{"compound": "hydroxylated (101) surface of α-cristobalite SiO2, 4.9 OH nm⁻², all single silanols", "system": "reaction O-H* + ReF6 → O-ReF5* + HF (first ligand exchange), 1.63 nm² surface cell", "method": "transition-state theory on r2SCAN+rVV10", "remark": "this method missed its lab check on barriers", "log10 of the rate of crossing the barrier in s⁻¹ (from the gas at 1 Torr, per free site, 100 °C)": -2.5, "log10 of the rate of crossing the barrier in s⁻¹ (from the gas at 1 Torr, per free site, 200 °C)": -2.1, "log10 of the rate of crossing the barrier in s⁻¹ (from the gas at 1 Torr, per free site, 300 °C)": -1.7, "log10 of the rate of crossing the barrier in s⁻¹ (from the gas at 1 Torr, per free site, 400 °C)": -1.5, "log10 of the rate constant of crossing the barrier in s⁻¹ (from the adsorbed state, 100 °C)": 4.1, "log10 of the rate constant of crossing the barrier in s⁻¹ (from the adsorbed state, 200 °C)": 5.5}